Calculated properties

Formula & Space group & Case & Theory & Remark & Result \\
\hline
MgCd2S3(0 1 0) slab & Cmc2_1, No. 36 & 7.1 Å film & HSE & - & calculated band gap 3.14 eV \\
TiMoSe3Te & P3m1, No. 156 & Te_Se× (site 3 of 3), 24-atom cell, from the pure elements & rVV10 & - & formation energy 0.72 eV \\
LaYPt2 & Amm2, No. 38 & - & r²SCAN-L & doubtful: it includes the strain energy of another functional's geometry & formation energy -1.27 eV/atom \\
CaMg6Zn6 & P6/mmm, No. 191 & - & GGA-PBEsol & - & volume 18.4 Å³/atom \\